First-principles data

Compound, Symmetry, measured, Functional, Remark, Result
CdI2-type titanium(II) chloride, -, -, B3LYP, it relaxed far from the starting structure, m_spin(Ti) 1.57 Bohr magnetons
CsBi3Se5, Pnma, -, B3LYP, -, calculated Eg^dir 1.98 eV
orthorhombic Ba2YInSe5, Cmc21, -, r2SCAN+D4, -, formation enthalpy -1.93 eV/atom
chalcopyrite CGSe, I-42d, formation enthalpy = -316.6 kJ/mol, GGA-PBEsol, -, formation enthalpy -0.46 eV/atom